Simulation summary

The reaction Hf(NO3)4 → Hf(NO3)3* + NO3* at a full inhibitor layer of aniline (bound by aniline + OH* → C6H6N* + H2O; 4.2 per nm²), less one molecule per cell, on amorphous HfO₂ with 6.7 OH per 100 Å² of surface (1.19 nm² slab cell, gas phase at 10 Pa) was studied in transition-state theory on r²SCAN+rVV10 (remark: not checked against measurements; from a constrained structure, not a true saddle; one patch of a glass that a learned potential made; with estimated vibrations), where its log10 A (s⁻¹), reaction from the adsorbed state, 250 °C equals 10.8 and its base-10 logarithm of the unimolecular rate constant from the adsorbed state in s⁻¹ at 250 °C equals 7.7.
The reaction MeSO3H → O3SMe* + H* (by O-H scission; MeSO3H = methanesulfonic acid) on clean Ru(0001) (slab cell with a surface area of 1.01 nm²) was studied in RPBE//r²SCAN+rVV10 (remark: r2SCAN+rVV10 missed its lab check on barriers; a lower, reacted state exists), where its activation barrier from the adsorbed state equals 0.16 eV.
Dicarbonyl(methylcyclopentadienyl)(nitrosyl)molybdenum adsorbed on a full inhibitor layer of bis(dimethylamino)dimethylsilane (bound by SiMe2(NMe2)2 + H* → SiC4H12N* + C2H7N; 2.1 per nm²) on amorphous SiO2 with 4.1 OH per nm² (1.45 nm² cell, gas at 10 Pa) was studied in transition-state theory on r²SCAN+rVV10 (remark: not checked against measurements; one patch of a glass that a learned potential made; the slab has a lower form; with estimated vibrations), where its log10 of the equilibrium fractional coverage of the molecular (non-dissociated) precursor state at 250 °C, ignoring its reactions equals -7.4.
Within rev-vdW-DF2//r²SCAN+rVV10, the reaction Ru(tmm)(CO)3 → Ru(tmm)(CO)2* + CO* (Ru(tmm)(CO)3 = tricarbonyl(trimethylenemethane)ruthenium) at a full inhibitor layer of 1,3-dimethylimidazol-2-ylidene (bound by IMe → C5H7N2* + ½ H2; 3.4 per nm²) on clean (100) surface of TiN (slab cell with a surface area of 1.78 nm²) (remark: not checked against measurements; an unconfirmed saddle; its electronic state is in doubt) is found to have an ETS relative to the separated reactants of 0.68 eV, an activation barrier from the adsorbed state of 1.27 eV and a transition-state destabilization by the inhibitor (positive if raised), inhibited minus uninhibited surface at their respective best sites of 0.98 eV.
The reaction C5H9O2* → C5H9O* + O* at a full inhibitor layer of pivalic acid (bound by tBuCOOH → C5H9O2* + ½ H2; 3.4 per nm²) on clean Cu(111) (slab cell with a surface area of 1.48 nm²) was studied in transition-state theory on r²SCAN+rVV10 (remark: this method missed its lab check on layers' densities and losses; faster ways of decomposing weren't searched; other bonds change too; the product can fall back, so it assumes a further step that takes 1 s; the products may lie far above their lowest places; with estimated vibrations), where its log10 of the net turnover frequency in s⁻¹ at 150 °C, neglecting competing reactions equals -16.4, its log10 of the net turnover frequency in s⁻¹ at 250 °C, neglecting competing reactions equals -13.4, its log10 of the net turnover frequency in s⁻¹ at 350 °C, neglecting competing reactions equals -11.3 and its log10 of the net turnover frequency in s⁻¹ at 450 °C, neglecting competing reactions equals -9.8.
Within transition-state theory on optB88-vdW//r²SCAN+rVV10, the reaction HfCp(NMe2)3 → Hf(C5H5)(NMe2)2* + NMe2* (HfCp(NMe2)3 = (cyclopentadienyl)tris(dimethylamido)hafnium) at a full inhibitor layer of butyltrihydroxysilane (bound by Si(nBu)(OH)3 → SiC4H11O3* + ½ H2; 5.4 per nm²) on clean W(110) (1.48 nm² slab cell, gas phase at 10 Pa) (remark: not checked against measurements; a surface atom is drawn up, over an unknown barrier; from a constrained structure, not a true saddle; with estimated vibrations) is found to have a base-10 logarithm of the unimolecular rate constant from the adsorbed state in s⁻¹ at 250 °C of -91.5.
Within transition-state theory on r²SCAN+rVV10, (tert-butylimido)tris(dimethylamido)tantalum adsorbed on a full inhibitor layer of aniline (bound by aniline → C6H6N* + ½ H2; 2.6 per nm²), less one molecule per cell, on clean Mo(110) (1.54 nm² slab cell, gas phase at 10 Pa) (remark: not checked against measurements; its electronic state is in doubt; with estimated vibrations) is found to have a log10 of the equilibrium fractional coverage of the molecular (non-dissociated) precursor state at 250 °C, ignoring its reactions of -5.6.
Within optB88-vdW//r²SCAN+rVV10, tricarbonyl(trimethylenemethane)ruthenium adsorbed on a full inhibitor layer of ethanol (bound by EtOH + OH* → C2H5O* + H2O; 5.7 per nm²), less one molecule per cell, on wurtzite-structure (B4) CoO(0001) with 5.7 bridging OH per nm², standing in for the native oxide of cobalt (slab cell with a surface area of 1.40 nm²) (remark: not checked against measurements; this method nearly closes the oxide's gap) is found to have a non-dissociative adsorption energy (negative if bound) of -0.49 eV.
The initial uptake of bis(1-dimethylamino-2-propoxo)copper with no inhibitor on bare Cu(111) versus amorphous SiO2 with 4.1 OH per nm² (precursor at 10 Pa) was studied in transition-state theory on optB88-vdW//r²SCAN+rVV10 (no better than guessing on published processes) (remark: r2SCAN+rVV10 missed its lab check on sticking probabilities; first steps on ideal surfaces, not a film's selectivity; one patch of a glass that a learned potential made; the slab has a lower form; this approach missed its lab check on selectivity; uptake on Cu(111) may be too high), where its log10 of the relative uptake rate on Cu(111) versus SiO₂ at 150 °C equals 0.0, its log10 of the relative uptake rate on Cu(111) versus SiO₂ at 250 °C equals 0.0 and its log10 of the relative uptake rate on Cu(111) versus SiO₂ at 350 °C equals 0.0.